Computed values

1. MoTiB2 (space group Amm2, No. 38): DFT-r2SCAN shear modulus G 226 GPa, modulus of elasticity in tension 533 GPa
2. InTl3S2 (space group P3m1, No. 156): r2SCAN+rVV10 shear modulus G 10 GPa, modulus of elasticity in tension 26 GPa
3. GaAg4Mg3 (space group R-3m, No. 166): DFT-r2SCAN shear modulus G 27 GPa, modulus of elasticity in tension 72 GPa
4. Co5TiSc4 (space group P4/mmm, No. 123): DFT-r2SCAN shear modulus G 71 GPa, modulus of elasticity in tension 175 GPa
5. Ho2PSe (space group Pmmn, No. 59): DFT-r2SCAN shear modulus G 59 GPa, modulus of elasticity in tension 146 GPa
6. Al5Mn2Hf (space group I4/mmm, No. 139): DFT-r2SCAN shear modulus G 93 GPa, modulus of elasticity in tension 215 GPa
7. AlTi3C4 (space group Pm-3m, No. 221): DFT-r2SCAN shear modulus G 155 GPa, modulus of elasticity in tension 385 GPa
8. MgTa2Pd9 (space group I4/mmm): DFT-r2SCAN shear modulus G 74 GPa, modulus of elasticity in tension 197 GPa
9. Fe2B2O5 (space group P-1): DFT-r2SCAN shear modulus G 38 GPa, modulus of elasticity in tension 103 GPa
10. Ni4NdSi (space group Cmmm, No. 65): DFT-r2SCAN shear modulus G 69 GPa, modulus of elasticity in tension 180 GPa
11. NaGeSbO5 (space group C2/c, No. 15): r2SCAN+rVV10 shear modulus G 50 GPa, modulus of elasticity in tension 131 GPa
12. Mn6AgAs7O24 (space group P21/m, No. 11): r2SCAN+U shear modulus G 34 GPa, modulus of elasticity in tension 88 GPa